With r2SCAN+rVV10//rev-vdW-DF2, we obtain for the reaction 0.7234 W(s) + H2O2(g) → 0.04255 W17O47(s) + H2(g) (remark: not checked against measurements) an electronic energy of reaction of -4.98 eV, a free energy of reaction, ΔGr, at 200 °C and a partial pressure of 1 bar for each gas of -4.88 eV, a free energy of reaction, ΔGr, at 300 °C and a partial pressure of 1 bar for each gas of -4.82 eV and a free energy of reaction, ΔGr, at 400 °C and a partial pressure of 1 bar for each gas of -4.76 eV. Calculations on the reaction W((CH3)3CN)2(N(CH3)2)2(g) + 2 NH3(g) → W(s) + 3 HN(CH3)2(g) + 3 CH3NCH2(g) with r2SCAN+rVV10//rev-vdW-DF2 (remark: this method missed its lab check, putting depositions too far uphill) yield an electronic energy of reaction of 5.21 eV, a free energy of reaction, ΔGr, at 200 °C and a partial pressure of 1 bar for each gas of 2.54 eV, a free energy of reaction, ΔGr, at 300 °C and a partial pressure of 1 bar for each gas of 2.04 eV and a free energy of reaction, ΔGr, at 400 °C and a partial pressure of 1 bar for each gas of 1.54 eV. Calculations on the PtF6/HCHO process for Pt, PtF6(g) + 3 HCHO(g) → Pt(s) + 3 CO(g) + 6 HF(g) with optB88-vdW//rev-vdW-DF2 (remark: this method missed its lab check, putting depositions too far uphill) yield an electronic energy of reaction of -7.16 eV, a free energy of reaction, ΔGr, at 200 °C and a partial pressure of 1 bar for each gas of -10.58 eV, a free energy of reaction, ΔGr, at 300 °C and a partial pressure of 1 bar for each gas of -11.27 eV and a free energy of reaction, ΔGr, at 400 °C and a partial pressure of 1 bar for each gas of -11.96 eV. With r2SCAN+rVV10//rev-vdW-DF2, we obtain for the reaction NiCp2(g) → Ni(s) + 15/2 C(s) + 5/2 CH4(g) (remark: this method missed its lab check, putting depositions too far uphill) an electronic energy of reaction of -5.37 eV, a free energy of reaction, ΔGr, at 200 °C and a partial pressure of 1 bar for each gas of -6.02 eV, a free energy of reaction, ΔGr, at 300 °C and a partial pressure of 1 bar for each gas of -6.15 eV and a free energy of reaction, ΔGr, at 400 °C and a partial pressure of 1 bar for each gas of -6.26 eV. With r2SCAN+rVV10//rev-vdW-DF2, we obtain for the reaction Rh(hfac)(CO)2(g) + 3 NH3(g) → Rh(s) + 3 HCN(g) + 4 CO(g) + 1/2 H2(g) + 6 HF(g) (hfac: hexafluoroacetylacetonate) (remark: this method missed its lab check, putting depositions too far uphill) an electronic energy of reaction of 7.62 eV, a free energy of reaction, ΔGr, at 200 °C and a partial pressure of 1 bar for each gas of -0.16 eV, a free energy of reaction, ΔGr, at 300 °C and a partial pressure of 1 bar for each gas of -1.60 eV and a free energy of reaction, ΔGr, at 400 °C and a partial pressure of 1 bar for each gas of -3.04 eV. Calculations on the deposition reaction Co(CH2CHCH2)(CO)3 + 3 HCOOH → Co + 9 CO + 11/2 H2 (solid Co, all other species gaseous) with RPBE//rev-vdW-DF2 (remark: this method missed its lab check, putting depositions too far uphill) yield an electronic energy of reaction of 8.44 eV, a free energy of reaction, ΔGr, at 200 °C and a partial pressure of 1 bar for each gas of 0.03 eV, a free energy of reaction, ΔGr, at 300 °C and a partial pressure of 1 bar for each gas of -1.41 eV and a free energy of reaction, ΔGr, at 400 °C and a partial pressure of 1 bar for each gas of -2.84 eV. With RPBE//rev-vdW-DF2, we obtain for the reaction MoBr4(g) + 1/2 N2H4(g) → MoN(s) + 2 Br2(g) + H2(g) (remark: this method missed its lab check, putting depositions too far uphill) an electronic energy of reaction of 2.30 eV, a free energy of reaction, ΔGr, at 200 °C and a partial pressure of 1 bar for each gas of 1.41 eV, a free energy of reaction, ΔGr, at 300 °C and a partial pressure of 1 bar for each gas of 1.28 eV and a free energy of reaction, ΔGr, at 400 °C and a partial pressure of 1 bar for each gas of 1.16 eV. With RPBE//rev-vdW-DF2, we obtain for the reaction Sc(acac)3(g) + SiH3CH3(g) → ScSi(s) + 9/4 CH3C(O)CHCCH2(g) + 15/4 CO(g) + 19/4 H2(g) + CH4(g) (acac: acetylacetonate) (remark: this method missed its lab check, putting depositions too far uphill) an electronic energy of reaction of 12.67 eV, a free energy of reaction, ΔGr, at 200 °C and a partial pressure of 1 bar for each gas of 4.55 eV, a free energy of reaction, ΔGr, at 300 °C and a partial pressure of 1 bar for each gas of 3.12 eV and a free energy of reaction, ΔGr, at 400 °C and a partial pressure of 1 bar for each gas of 1.68 eV. With rev-vdW-DF2, we obtain for the reaction Co(acac)2(g) + 2 SiH3CH3(g) → CoSi2(s) + 8/5 CH2CCCCH2(g) + 4 CO(g) + 49/5 H2(g) (acac: acetylacetonate) (remark: this method missed its lab check, putting depositions too far uphill) an electronic energy of reaction of 11.98 eV, a free energy of reaction, ΔGr, at 200 °C and a partial pressure of 1 bar for each gas of 2.08 eV, a free energy of reaction, ΔGr, at 300 °C and a partial pressure of 1 bar for each gas of 0.42 eV and a free energy of reaction, ΔGr, at 400 °C and a partial pressure of 1 bar for each gas of -1.27 eV. Calculations on the reaction 3/2 [RhCl(CO)2]2(g) + 11/4 Si2H6(g) → Rh3Si4(s) + 3/2 SiCl2(g) + 6 CO(g) + 33/4 H2(g) with r2SCAN+rVV10//rev-vdW-DF2 (remark: this method missed its lab check, putting depositions too far uphill) yield an electronic energy of reaction of -0.66 eV. With optB88-vdW//rev-vdW-DF2, we obtain for the reaction 1/2 [Cu(iPr-amd)]2(g) + 7/6 AlI3(g) → Cu(s) + 7/6 AlI(g) + CH3CH(CH3)NCHCH3(g) + 2/3 CH2CCH2(g) + HCN(g) + 7/3 HI(g) (iPr-amd: N,N'-diisopropylacetamidinate) (remark: this method missed its lab check, putting depositions too far uphill) an electronic energy of reaction of 7.26 eV, a free energy of reaction, ΔGr, at 200 °C and a partial pressure of 1 bar for each gas of 3.27 eV, a free energy of reaction, ΔGr, at 300 °C and a partial pressure of 1 bar for each gas of 2.55 eV and a free energy of reaction, ΔGr, at 400 °C and a partial pressure of 1 bar for each gas of 1.84 eV. With rev-vdW-DF2, we obtain for the reaction Ni(CH2CHCH2)Cp(g) + (CH3)2NNH2(g) → Ni(s) + 8/3 CH3CHCH2(g) + 2 HCN(g) (remark: this method missed its lab check, putting depositions too far uphill) an electronic energy of reaction of 0.77 eV, a free energy of reaction, ΔGr, at 200 °C and a partial pressure of 1 bar for each gas of -1.76 eV, a free energy of reaction, ΔGr, at 300 °C and a partial pressure of 1 bar for each gas of -2.23 eV and a free energy of reaction, ΔGr, at 400 °C and a partial pressure of 1 bar for each gas of -2.71 eV. Calculations on the reaction 5/2 AlH3(N(CH3)3)(g) + 1/4 [CuCl]4(g) → CuAl2(s) + 1/2 AlHCl2(g) + 5/2 N(CH3)3(g) + 7/2 H2(g) with RPBE//rev-vdW-DF2 (remark: this method missed its lab check, putting depositions too far uphill) yield an electronic energy of reaction of -1.72 eV, a free energy of reaction, ΔGr, at 200 °C and a partial pressure of 1 bar for each gas of -4.00 eV, a free energy of reaction, ΔGr, at 300 °C and a partial pressure of 1 bar for each gas of -4.44 eV and a free energy of reaction, ΔGr, at 400 °C and a partial pressure of 1 bar for each gas of -4.88 eV. With rev-vdW-DF2, we obtain for the reaction 82/5 CuAl(s) + Cu(dmap)2(g) → 29/15 Cu9Al4(s) + 2/3 Al2O3(s) + 4/3 Al4C3(s) + 2 AlN(s) + 6 CH4(g) (dmap: 1-dimethylamino-2-propoxide) (remark: this method missed its lab check, putting depositions too far uphill) an electronic energy of reaction of -16.67 eV, a free energy of reaction, ΔGr, at 200 °C and a partial pressure of 1 bar for each gas of -20.21 eV, a free energy of reaction, ΔGr, at 300 °C and a partial pressure of 1 bar for each gas of -20.80 eV and a free energy of reaction, ΔGr, at 400 °C and a partial pressure of 1 bar for each gas of -21.41 eV. With rev-vdW-DF2, we obtain for the reaction Ir(CH2CHCH2)(CO)3(g) + 6 N2O(g) → Ir(s) + 3 CO2(g) + 3 CO(g) + 5/2 H2(g) + 6 N2(g) (remark: this method missed its lab check, putting depositions too far uphill) an electronic energy of reaction of -11.71 eV, a free energy of reaction, ΔGr, at 200 °C and a partial pressure of 1 bar for each gas of -17.42 eV, a free energy of reaction, ΔGr, at 300 °C and a partial pressure of 1 bar for each gas of -18.43 eV and a free energy of reaction, ΔGr, at 400 °C and a partial pressure of 1 bar for each gas of -19.45 eV. Calculations on the reaction Mo(C6H6)2(g) + Si2Cl6(g) + 3 H2(g) → MoSi2(s) + 2 C6H6(g) + 6 HCl(g) with r2SCAN+rVV10//rev-vdW-DF2 (remark: this method missed its lab check, putting depositions too far uphill) yield an electronic energy of reaction of 1.62 eV, a free energy of reaction, ΔGr, at 200 °C and a partial pressure of 1 bar for each gas of -0.55 eV, a free energy of reaction, ΔGr, at 300 °C and a partial pressure of 1 bar for each gas of -1.00 eV and a free energy of reaction, ΔGr, at 400 °C and a partial pressure of 1 bar for each gas of -1.44 eV. Calculations on the MoI4/BH3 process for Mo, MoI4(g) + 4 BH3(g) → Mo(s) + 4 BH2I(g) + 2 H2(g) with rev-vdW-DF2 (remark: this method missed its lab check, putting depositions too far uphill) yield an electronic energy of reaction of -1.88 eV, a free energy of reaction, ΔGr, at 200 °C and a partial pressure of 1 bar for each gas of -2.53 eV, a free energy of reaction, ΔGr, at 300 °C and a partial pressure of 1 bar for each gas of -2.65 eV and a free energy of reaction, ΔGr, at 400 °C and a partial pressure of 1 bar for each gas of -2.76 eV. With optB88-vdW//rev-vdW-DF2, we obtain for the reaction Pt(CH2CHCH2)2(g) → Pt(s) + 7/2 C(s) + 5/2 CH4(g) (remark: this method missed its lab check, putting depositions too far uphill) an electronic energy of reaction of -4.19 eV, a free energy of reaction, ΔGr, at 200 °C and a partial pressure of 1 bar for each gas of -5.02 eV, a free energy of reaction, ΔGr, at 300 °C and a partial pressure of 1 bar for each gas of -5.17 eV and a free energy of reaction, ΔGr, at 400 °C and a partial pressure of 1 bar for each gas of -5.32 eV. Calculations on the reaction of one gaseous RuCl4 with 2 gaseous H2O to give solid ruthenium plus one gaseous O2 and 4 gaseous HCl with optB88-vdW//rev-vdW-DF2 (remark: this method missed its lab check, putting depositions too far uphill) yield an electronic energy of reaction of 3.14 eV, a free energy of reaction, ΔGr, at 200 °C and a partial pressure of 1 bar for each gas of 1.65 eV, a free energy of reaction, ΔGr, at 300 °C and a partial pressure of 1 bar for each gas of 1.42 eV and a free energy of reaction, ΔGr, at 400 °C and a partial pressure of 1 bar for each gas of 1.18 eV. Calculations on RhCl(CO)2(g) + 2 Al(CH3)3(g) → RhAl(s) + Al(CH3)2Cl(g) + 2 CO(g) + 4 CH3(g) with RPBE//rev-vdW-DF2 (remark: this method missed its lab check, putting depositions too far uphill) yield an electronic energy of reaction of 4.20 eV, a free energy of reaction, ΔGr, at 200 °C and a partial pressure of 1 bar for each gas of 1.36 eV, a free energy of reaction, ΔGr, at 300 °C and a partial pressure of 1 bar for each gas of 0.86 eV and a free energy of reaction, ΔGr, at 400 °C and a partial pressure of 1 bar for each gas of 0.36 eV. With optB88-vdW//rev-vdW-DF2, we obtain for the reaction HfCl4(g) + 3 SiH3N(CH3)2(g) → HfSi(s) + 3 HN(CH3)2(g) + 2 SiCl2(g) + 3 H2(g) (remark: this method missed its lab check, putting depositions too far uphill) an electronic energy of reaction of 4.60 eV, a free energy of reaction, ΔGr, at 200 °C and a partial pressure of 1 bar for each gas of 2.22 eV, a free energy of reaction, ΔGr, at 300 °C and a partial pressure of 1 bar for each gas of 1.72 eV and a free energy of reaction, ΔGr, at 400 °C and a partial pressure of 1 bar for each gas of 1.23 eV. With r2SCAN+rVV10//rev-vdW-DF2, we obtain for the reaction Ru(tmm)(CO)3(g) + AlH(CH3)2(g) → RuAl(s) + 2 CH3CCH(g) + 3 CO(g) + 5/2 H2(g) (tmm: trimethylenemethane) (remark: this method missed its lab check, putting depositions too far uphill) an electronic energy of reaction of 4.93 eV, a free energy of reaction, ΔGr, at 200 °C and a partial pressure of 1 bar for each gas of 0.86 eV, a free energy of reaction, ΔGr, at 300 °C and a partial pressure of 1 bar for each gas of 0.13 eV and a free energy of reaction, ΔGr, at 400 °C and a partial pressure of 1 bar for each gas of -0.60 eV. With optB88-vdW//rev-vdW-DF2, we obtain for the reaction 2 Ni(iPr-dad)2(g) + 3 [Al(CH3)2Cl]2(g) → Ni2Al3(s) + 3/2 AlCl3(g) + 3/2 AlCl(g) + 12 CH3CCH(g) + 8 HCN(g) + 22 H2(g) (iPr-dad: 1,4-diisopropyl-1,4-diazabutadiene) (remark: this method missed its lab check, putting depositions too far uphill) an electronic energy of reaction of 47.75 eV, a free energy of reaction, ΔGr, at 200 °C and a partial pressure of 1 bar for each gas of 14.34 eV, a free energy of reaction, ΔGr, at 300 °C and a partial pressure of 1 bar for each gas of 8.61 eV and a free energy of reaction, ΔGr, at 400 °C and a partial pressure of 1 bar for each gas of 2.87 eV. Calculations on the reaction Cu(hfac)2(g) + 4 Al(CH3)2Cl(g) → CuAl(s) + 2 Al(hfac)Cl2(g) + Al(CH3)3(g) + 5 CH3(g) (hfac: hexafluoroacetylacetonate) with r2SCAN+rVV10//rev-vdW-DF2 (remark: this method missed its lab check, putting depositions too far uphill) yield an electronic energy of reaction of 3.36 eV, a free energy of reaction, ΔGr, at 200 °C and a partial pressure of 1 bar for each gas of 1.33 eV, a free energy of reaction, ΔGr, at 300 °C and a partial pressure of 1 bar for each gas of 0.99 eV and a free energy of reaction, ΔGr, at 400 °C and a partial pressure of 1 bar for each gas of 0.65 eV. With RPBE//rev-vdW-DF2, we obtain for the reaction 2 Ni(EtCp)2(g) + SiH2I2(g) → Ni2Si(s) + 4 cyclo[C(CHCH3)CHCHCHCH](g) + 3 H2(g) + I2(g) (remark: this method missed its lab check, putting depositions too far uphill) an electronic energy of reaction of 1.86 eV, a free energy of reaction, ΔGr, at 200 °C and a partial pressure of 1 bar for each gas of -2.04 eV, a free energy of reaction, ΔGr, at 300 °C and a partial pressure of 1 bar for each gas of -2.72 eV and a free energy of reaction, ΔGr, at 400 °C and a partial pressure of 1 bar for each gas of -3.40 eV. With rev-vdW-DF2, we obtain for the reaction NiCp2(g) + 5 AlH3(N(CH3)3)(g) → NiAl3(s) + 2 AlCp(g) + 5 N(CH3)3(g) + 15/2 H2(g) (remark: this method missed its lab check, putting depositions too far uphill) an electronic energy of reaction of -1.04 eV, a free energy of reaction, ΔGr, at 200 °C and a partial pressure of 1 bar for each gas of -6.28 eV, a free energy of reaction, ΔGr, at 300 °C and a partial pressure of 1 bar for each gas of -7.29 eV and a free energy of reaction, ΔGr, at 400 °C and a partial pressure of 1 bar for each gas of -8.31 eV. With optB88-vdW//rev-vdW-DF2, we obtain for the reaction ZrI4(g) + 8 SiH3Cl(g) → ZrSi2(s) + 4 SiCl2(g) + 2 SiI2(g) + 12 H2(g) (remark: this method missed its lab check, putting depositions too far uphill) an electronic energy of reaction of 8.25 eV, a free energy of reaction, ΔGr, at 200 °C and a partial pressure of 1 bar for each gas of 2.39 eV, a free energy of reaction, ΔGr, at 300 °C and a partial pressure of 1 bar for each gas of 1.31 eV and a free energy of reaction, ΔGr, at 400 °C and a partial pressure of 1 bar for each gas of 0.21 eV. With rev-vdW-DF2, we obtain for the reaction 3 MoF6(g) + 7 SiH3CH3(g) → Mo3Si(s) + 6 SiF3CH3(g) + 21/2 H2(g) + CH3(g) (remark: this method missed its lab check, putting depositions too far uphill) an electronic energy of reaction of -19.56 eV, a free energy of reaction, ΔGr, at 200 °C and a partial pressure of 1 bar for each gas of -23.83 eV, a free energy of reaction, ΔGr, at 300 °C and a partial pressure of 1 bar for each gas of -24.63 eV and a free energy of reaction, ΔGr, at 400 °C and a partial pressure of 1 bar for each gas of -25.46 eV. With optB88-vdW//rev-vdW-DF2, we obtain for the reaction TiCpCl3(g) + 1/2 H2(g) + 7/2 SiH4(g) → TiSi2(s) + 3/2 SiCl2(g) + 5 CH4(g) (remark: this method missed its lab check, putting depositions too far uphill) an electronic energy of reaction of -2.97 eV, a free energy of reaction, ΔGr, at 200 °C and a partial pressure of 1 bar for each gas of -3.11 eV, a free energy of reaction, ΔGr, at 300 °C and a partial pressure of 1 bar for each gas of -3.31 eV and a free energy of reaction, ΔGr, at 400 °C and a partial pressure of 1 bar for each gas of -3.51 eV. With optB88-vdW//rev-vdW-DF2, we obtain for the reaction of 5 Ti(N(CH3)2)4 with 9 SiH2Cl2, both gaseous, to give solid Ti5Si3 plus 6 SiHCl3, 20 CH3NCH2 and 16 H2 in the gas phase (remark: this method missed its lab check, putting depositions too far uphill) an electronic energy of reaction of 27.23 eV, a free energy of reaction, ΔGr, at 200 °C and a partial pressure of 1 bar for each gas of 5.71 eV, a free energy of reaction, ΔGr, at 300 °C and a partial pressure of 1 bar for each gas of 1.97 eV and a free energy of reaction, ΔGr, at 400 °C and a partial pressure of 1 bar for each gas of -1.80 eV. Calculations on the reaction 5 MoH2Cp2(g) + 6 SiH2I2(g) → Mo5Si3(s) + 10 CpH(g) + 3 SiI4(g) + 6 H2(g) with r2SCAN+rVV10//rev-vdW-DF2 (remark: this method missed its lab check, putting depositions too far uphill) yield an electronic energy of reaction of -1.92 eV, a free energy of reaction, ΔGr, at 200 °C and a partial pressure of 1 bar for each gas of -6.96 eV, a free energy of reaction, ΔGr, at 300 °C and a partial pressure of 1 bar for each gas of -8.05 eV and a free energy of reaction, ΔGr, at 400 °C and a partial pressure of 1 bar for each gas of -9.11 eV. With r2SCAN+rVV10//rev-vdW-DF2, we obtain for the reaction Ti(N(CH3)2)3Cp(g) + SiCl4(g) + 8 H2(g) → TiSi(s) + 3 HCN(g) + 8 CH4(g) + 4 HCl(g) (remark: this method missed its lab check, putting depositions too far uphill) an electronic energy of reaction of 1.58 eV, a free energy of reaction, ΔGr, at 200 °C and a partial pressure of 1 bar for each gas of -2.17 eV, a free energy of reaction, ΔGr, at 300 °C and a partial pressure of 1 bar for each gas of -3.03 eV and a free energy of reaction, ΔGr, at 400 °C and a partial pressure of 1 bar for each gas of -3.86 eV.